{"compound": "hexagonal AgNi2Mg3La3(11-20)", "space_group": "P-62m", "system": "non-spin-polarized", "method": "GGA-PBEsol", "surface energy [J/m²]": 0.93}